First-principles data

With WC, we obtain for a neutral La-site vacancy in LaAg5 (space group F-43m) (24-site supercell) an average DOS within approximately ±0.4 eV of the Fermi level of 0.478 states/eV per atom.
Calculations on CaPtSi (space group P213) with r2SCAN+SOC (remark: doubtful: it includes the strain energy of another functional's geometry) yield an E_f of -1.06 eV atom⁻¹.
Calculations on Sc4SbTe2S2 (space group C2/m) with SG4 (remark: doubtful: it includes the strain energy of another functional's geometry) yield a mixing energy relative to Sc4SbTe4 and Sc4SbS4 in the C2/m structure of 2.599 meV/atom.
Calculations on the (11-20) surface of Sc4Pt3Ga (space group R-3m) (4.6 Å film) with DFT-r2SCAN yield an average DOS within approximately ±0.2 eV of the Fermi level of 0.734 states/eV per atom.